Computed values

At the r²SCAN+rVV10 level, an amorphous solid of 100.0% C by atoms, at 3.4 g/cm³ (remark: a learned potential made the glass; the glass is under strong stress; this method failed its lab check; its conductivities tend to be low) shows a thermal conductivity at 100 K from Allen-Feldman theory of 0.480 W m-1 K-1, a thermal conductivity at 150 K from Allen-Feldman theory of 1.04 W m-1 K-1, a thermal conductivity at 200 K from Allen-Feldman theory of 1.66 W m-1 K-1, a thermal conductivity at 250 K from Allen-Feldman theory of 2.25 W m-1 K-1, a thermal conductivity at 400 K from Allen-Feldman theory of 3.59 W m-1 K-1 and a thermal conductivity at 500 K from Allen-Feldman theory of 4.15 W m-1 K-1.
At the r²SCAN+rVV10 level, amorphous Zr80La20 oxide (remark: a learned potential made the glass; this method failed its lab check; its conductivities tend to be low) shows a thermal conductivity at 100 K from Allen-Feldman theory of 0.464 W m-1 K-1, a thermal conductivity at 150 K from Allen-Feldman theory of 0.650 W m-1 K-1, a thermal conductivity at 200 K from Allen-Feldman theory of 0.781 W m-1 K-1, a thermal conductivity at 250 K from Allen-Feldman theory of 0.870 W m-1 K-1, a thermal conductivity at 400 K from Allen-Feldman theory of 1.01 W m-1 K-1 and a thermal conductivity at 500 K from Allen-Feldman theory of 1.05 W m-1 K-1.